{"formula": "CaRh₂Zn₄", "sg": "P4₂/mnm", "xc": "r2SCAN", "density of states at the Fermi energy [per eV per atom]": 0.38}